Calculated properties

compound & space group & system & functional & DFT energy gap at the PBEsol level [eV] \\
\hline
PbGe24Si11O72 & P2 & compare: mixture & PBEsol & 2.60 \\
full-Heusler Fe2TiGe & Fm-3m & compare: mixture & PBEsol & 0.10 \\
Sr$_{16}$Hf$_{15}$TeO$_{48}$ & P1, triclinic & compare: mixture & PBEsol & 2.63 \\
Y2Hf3Te2 & I4/mmm & compare: mixture & PBEsol & 0.00 \\